First-principles data

Q: What does r²SCAN shifted to the HSE06 gap give for SnF4 (I41/a)?
A: The n_⊥c (λ = 589 nm) is 1.56 and the refractive index at 589 nm for light polarized along c is 1.58.

Q: What does r²SCAN+U give for CaVF6 (C2/m, monoclinic)?
A: The electron occupation of the 3d subshell per vanadium atom is 2.7, the centre of gravity of the occupied V 3d states with respect to the top of the valence band is -4.20 eV, the electron occupation of the 2p subshell per fluorine atom is 5.6 and the centre of gravity of the occupied F 2p states with respect to the top of the valence band is -4.03 eV.